{"compound": "wurtzite GaN", "space_group": "P63mc", "system": "Fe on Ga's site next to a vacancy of Ga, charge -2, spin 3, about C1 symmetry, nucleus: Ga with 4 N at 1.93 to 1.95 Å, 3.21 Å from the atom with the most spin", "method": "HSE06", "nuclear quadrupole coupling constant (NQCC) of gallium-69 [MHz]": -4.07, "quadrupole asymmetry parameter": 0.30, "Voronoi spin population of the atom [electrons]": 0.008, "PAW-sphere s spin population of the atom [electrons]": 0.002, "spin-up minus spin-down p occupation in the atom's PAW sphere [electrons]": 0.004, "integrated d spin density inside the atomic PAW sphere [electrons]": 0.003}
{"compound": "clean Cu(111)", "system": "reaction FC6H4NH2 → C6H5FN* + H* (by C-H scission), surface cell area 0.88 nm², p = 10 Pa", "method": "transition-state theory on r²SCAN+rVV10", "remark": "this method missed its lab check on sticking probabilities", "log10 of the pre-exponential factor for the reaction from the adsorbed state in s⁻¹ at 250 °C": 12.8, "log10 of the forward rate constant from the adsorbed state (s⁻¹) at 250 °C": 0.5}
{"compound": "amorphous Ga-Zn oxide (Ga:Zn = 1:2)", "system": "Zn atom (neighbours O at 2.00, 2.01, 2.01 and 2.02 Å; nearest metal Zn at 3.09 Å; 4.97 Å from the defect) at an O vacancy (charge +1; the missing O was bonded to 1 Ga and 3 Zn; nearest metals Ga at 1.7 Å, Zn at 1.8 Å, Zn at 2.6 Å, Zn at 2.6 Å and Zn at 3.5 Å)", "method": "r²SCAN", "remark": "a learned potential made the glass; this form is never the stable one in HSE06", "integrated s spin density within the atom's PAW sphere [electrons]": 0.003, "on-site p spin magnetisation within the PAW radius [electrons]": 0.003, "d contribution to the atomic spin moment inside the PAW sphere [electrons]": 0.002}
{"compound": "the reaction CH3OH* → CH3O* + H* on Ru/Si-terminated CsCl-type RuSi(110)", "method": "r²SCAN+rVV10//rev-vdW-DF2", "remark": "the same calculation in rev-vdW-DF2 missed its lab check", "E_TS − E_IS, with the adsorbed reactant as initial state [eV]": 0.86, "E_a,app (from the gas-phase reactant) [eV]": 0.15}